KGd3S5 in C2/m; GGA-PBE; total magnetic moment per atom: 0.00 Bohr magnetons per atom
TaIr in Cmcm; GGA-PBE; formation energy per atom: -0.58 eV/atom